- VAg3 (space group P63/mmc): SevenNet-0 (machine-learned potential) wavenumber of the lowest-lying optical phonon at the Brillouin zone centre (negative if imaginary) 76.02 cm^-1
- PtTe (space group P6_3/mmc): AM05 computed electronic band gap 0.00 eV; vs experimental value: PtTe (orthorhombic): band gap 0 eV (a metal, no gap)